Computed values

## hexagonal TaSi₂(0001) on a hexagonal MoS₂(0001) substrate
r²SCAN+rVV10 with HSE06 band edges results
remark: this method failed a lab check: a barrier's change between two metals on one substrate
n-type barrier height: 0.509 eV
p-type barrier height: 0.938 eV